Calculated properties

compound  space group  functional  remark  result
Rb2VF2Br4  I4/mmm  MACE-MPA-0 (machine-learned potential)  -  lowest zone-centre optic mode frequency (negative when imaginary) -25.96 1/cm
MoReS3Te  Pmn2_1, No. 31  rVV10  -  lowest zone-centre optic mode frequency (negative when imaginary) 22.52 1/cm
TiIrPdCu  F-43m, No. 216  DFT (PBEsol)  -  lowest zone-centre optic mode frequency (negative when imaginary) 150.7 1/cm
Co2Pt2NiAl  P4mm  PET-OMat-S (machine-learned potential)  -  lowest zone-centre optic mode frequency (negative when imaginary) 74.68 1/cm
Sc4ZrN5  Immm  DFT (PBEsol)  -  lowest zone-centre optic mode frequency (negative when imaginary) 162.9 1/cm
Sc3HfSn2C2  P3m1, No. 156  PET-MAD-S 1.6 (machine-learned potential)  -  lowest zone-centre optic mode frequency (negative when imaginary) 52.29 1/cm
Cs2Cd2SPo2  C2/m, No. 12  DFT (PBEsol)  -  lowest zone-centre optic mode frequency (negative when imaginary) 30.79 1/cm
TiNb4Ge3  I4/mcm, No. 140  DFT (PBEsol)  -  lowest zone-centre optic mode frequency (negative when imaginary) 86.14 1/cm
In4GaTe3Se2  R3m  DFT (PBEsol)  -  lowest zone-centre optic mode frequency (negative when imaginary) 34.66 1/cm
Mn8Co  I4/mmm, No. 139  MEAM (force field)  not the ground state  lowest zone-centre optic mode frequency (negative when imaginary) 122.2 1/cm
BiInSb2Te6  Pm, No. 6  SevenNet-0+D3(BJ) (machine-learned potential)  -  lowest zone-centre optic mode frequency (negative when imaginary) 33.88 1/cm
Ge5Si  P2_1/m, No. 11  DFT (PBEsol)  -  lowest zone-centre optic mode frequency (negative when imaginary) 56.27 1/cm
InAl2P2As  P6_3mc, No. 186  DFT (PBEsol)  -  lowest zone-centre optic mode frequency (negative when imaginary) 32.44 1/cm
Ca2Zn3Al  Cm, No. 8  MACE-MPA-0 (machine-learned potential)  -  lowest zone-centre optic mode frequency (negative when imaginary) 68.60 1/cm
V5Mo4  I4/mmm, No. 139  MACE-MPA-0 (machine-learned potential)  -  lowest zone-centre optic mode frequency (negative when imaginary) 134.0 1/cm
Sr2ZnNAs  P2_1/m, No. 11  DFT (PBEsol)  -  lowest zone-centre optic mode frequency (negative when imaginary) 65.05 1/cm
Mn2Fe2Co  Fmmm  r2SCAN meta-GGA  doubtful: it relaxed to a cell whose proportions differ from the given one's by over 8%  lowest zone-centre optic mode frequency (negative when imaginary) 23.99 1/cm
Ru2PtAl3  Cmmm, No. 65  PET-OMat-S (machine-learned potential)  -  lowest zone-centre optic mode frequency (negative when imaginary) 105.9 1/cm
TaAlN2  P3m1, No. 156  r2SCAN meta-GGA  -  lowest zone-centre optic mode frequency (negative when imaginary) 155.9 1/cm
BaCa2Br6  P-31m  DFT (PBEsol)  -  lowest zone-centre optic mode frequency (negative when imaginary) 19.58 1/cm; average electronic part of the relative permittivity 3.163; long-wavelength index of refraction (isotropic average) 1.779; Δn (ne − no) -0.020
CoNi2Zn  P4/mmm  PET-OMat-S (machine-learned potential)  -  lowest zone-centre optic mode frequency (negative when imaginary) 139.6 1/cm
Sc2Cu2Sn  Cmmm, No. 65  SevenNet-0 (machine-learned potential)  -  lowest zone-centre optic mode frequency (negative when imaginary) 73.66 1/cm
Nb2W2Mo3  C2/m  PET-OMat-S (machine-learned potential)  -  lowest zone-centre optic mode frequency (negative when imaginary) 107.7 1/cm
Tl2S2Te  Cmc2_1, No. 36  DFT (PBEsol)  -  lowest zone-centre optic mode frequency (negative when imaginary) 26.90 1/cm
YSc2N3  Cmcm, No. 63  PET-MAD-S 1.6 (machine-learned potential)  -  lowest zone-centre optic mode frequency (negative when imaginary) 154.8 1/cm
Ag2CuSn  Pmmn  PET-OMat-S (machine-learned potential)  -  lowest zone-centre optic mode frequency (negative when imaginary) 16.98 1/cm
Hf2TiN2  C2/m, No. 12  DFT (PBEsol)  -  lowest zone-centre optic mode frequency (negative when imaginary) 123.2 1/cm
BeHgS2  Pmn21  PET-OMat-S (machine-learned potential)  -  lowest zone-centre optic mode frequency (negative when imaginary) 29.47 1/cm
V2In  I4/mmm, No. 139  DFT (PBEsol)  -  lowest zone-centre optic mode frequency (negative when imaginary) 163.7 1/cm
MgInBi  Pnma, No. 62  r2SCAN meta-GGA  -  lowest zone-centre optic mode frequency (negative when imaginary) 25.92 1/cm
Pt5Ni4  C2/m, No. 12  DFT (PBEsol)  -  lowest zone-centre optic mode frequency (negative when imaginary) 71.00 1/cm
Mg5Pd6Sn  P2/m, No. 10  SevenNet-0 (machine-learned potential)  doubtful  lowest zone-centre optic mode frequency (negative when imaginary) 30.70 1/cm